anatase TiO2 (space group I41/amd), point defect Cr(Ti), spin-polarized, total moment 2 μB at charge state 0 and 3 μB at charge state -1
functional: r2SCAN
remark: the carrier changes its orbital on the way; the host also self-traps holes; from an extrapolated curve; such barriers missed their lab check, and real ones can be far lower
classical hole capture barrier at charge -1 from the configuration coordinate diagram: 0.09 eV

monoclinic Ga2O3, point defect Rh(Ga), Ga site surrounded by 6 O atoms averaging 2.00 Å away, m_tot(q = +1) = 1 μB, m_tot(q = 0) = 0 μB
functional: HISS
remark: the host also self-traps holes; such barriers missed their lab check, and real ones can be far lower
classical hole capture barrier at charge 0 from the configuration coordinate diagram: 0.35 eV
Marcus barrier for hole capture in charge state 0: 0.31 eV

m-HfO2, C(O)-V(O) associate, 4-fold Hf-coordinated O site (mean distance 2.20 Å) and 3-fold Hf-coordinated O site (mean distance 2.08 Å), total magnetic moment 1 μB for q = -1 and 0 μB for q = -2, metastable configuration for q = -2
functional: DD-r²SCAN
remark: such barriers missed their lab check, and real ones can be far lower
classical activation energy for electron capture at charge -1, from the CC diagram: 0.01 eV
Marcus-theory energy barrier to electron capture, initial charge -1: 0.00 eV

sapphire (Al2O3), point defect Cu(i), total magnetization (μB): 1 for q = 0, 0 for q = -1, metastable minimum for q = 0
functional: HSE06
remark: one charge is never the lowest (negative U); one vibration describes it poorly; such barriers missed their lab check, and real ones can be far lower
classical activation energy for electron capture at charge 0, from the CC diagram: 0.04 eV
Marcus-theory energy barrier to electron capture, initial charge 0: 0.04 eV
Marcus barrier for hole capture in charge state -1: 2.44 eV